DFT results

crystal & space group & method & remark & formation energy per atom [eV atom⁻¹] \\
\hline
Mg2PdO3 & Immm & LDA & doubtful: it includes the strain energy of another functional's geometry & -2.21 \\